First-principles data

According to HSE03, a sheet of Sb2Se2S has a calculated bandgap energy of 1.5 eV. At the PET-OMat-S (machine-learned potential) level, the (0001) surface of beta-Ge3N4 (P63/m) (7.7 Å film) shows a surface formation energy of 2.0 J/m^2. At the GGA-PBE level, the As_{Si} defect in Sn3Ge2Si (P3m1, trigonal) (site fraction 1/4) shows a N(E) within ~0.4 eV of EF of 0.198 states/eV per atom. According to LAK, a (1 1 0)-oriented c-boron arsenide surface (10.1 Å thick film) has a CBM depth below vacuum of 4.6 eV. According to r²SCAN, the (11-20) surface of VC (P-6m2) (5.6 Å film) has a magnetization M of 0.1 Bohr magnetons per atom. According to GGA-PBEsol, a (0 1 0)-oriented ordered Mg0.5Zn0.5O surface (Pmc21, orthorhombic) (16.8 Å thick film) has a surface formation energy of 1.3 J/m^2. In experiments on bulk InP (sphalerite, F-43m), the band gap is 1.35 eV (at Γ). According to HSE06@PBE, a (1 1 0)-oriented zincblende indium phosphide surface (F-43m, cubic) (8.4 Å thick film) has a calculated lowest direct bandgap of 1.839 eV. According to PBE+D3(BJ), the P_{Te} defect (site 2 of 4) in NbWTe4 (Cm, monoclinic) (site fraction 1/24) has a length of lattice vector a of 13.48 Å, a cell parameter along the b axis of 3.573 Å, a c of 6.176 Å, a mean dopant-site bond length (CN = 3) of 2.433 Å and a change in average atomic volume of -0.928 %. According to r2SCAN+rVV10, the Ge_{Sn} defect in ordered Sn0.2Si0.8C (P3m1, trigonal) (site fraction 1/4) has a calculated maximum bandgap in the neighbourhood of the Fermi energy of 1.349 eV and a calculated energy gap between occupied and unoccupied states of 1.349 eV. At the GGA-PBE level, PtNiSi (P3m1, trigonal) shows a length of lattice vector a of 3.895 Å and a c of 6.280 Å. According to RPBE, a (100) film of IrCo2Ni (thickness ≈ 10 Å, indexed as {100} in the underlying tetragonal cell, Rh substituted for the outermost Co) has a magnetization M of 1.1 Bohr magnetons per atom. According to WC, a (0 1 0)-oriented AuCuSn2 surface (Pnnm, orthorhombic) (10.8 Å thick film) has a calculated bandgap energy of 0.0 eV.